{"compound": "Rh3Ni3MnTa", "space_group": "Amm2", "method": "AM05", "remark": "doubtful: it includes the strain energy of another functional's geometry", "mixing energy relative to TaMnRh6 and TaMnNi6 in the P4/mmm structure [meV per atom]": 11.64}